DFT results

NbCrGe in P-62m, wavelength: 633, thickness: 10 by PBEsol, for the best-conducting or the mean polarisation (remark: above a zero of ε1 at 0.28 eV that is too damped to count) → energy ħω_pl of the lowest plasma resonance (highest-conductivity or mean polarisation) 7.00 eV
Hf2Ti2N3 in C2/m by r²SCAN, for the best-conducting or the mean polarisation (remark: above a zero of ε1 at 1.29 eV that is too damped to count) → energy ħω_pl of the lowest plasma resonance (highest-conductivity or mean polarisation) 16.24 eV